Simulation summary

bare Mo(110) versus amorphous HfO2 with 6.7 F per nm², initial uptake of MoF6 with no inhibitor, precursor partial pressure 10 Pa
functional: transition-state theory on optB88-vdW//r2SCAN+rVV10 (no better than guessing on published processes)
remark: r2SCAN+rVV10 missed its lab check on sticking probabilities; first steps on ideal surfaces, not a film's selectivity; one patch of a glass that a learned potential made; the slab has a lower form; this approach missed its lab check on selectivity; uptake on Mo(110) may be too high
log10 of the uptake rate on Mo(110) over that on fluorinated HfO2 (250 °C): 0.0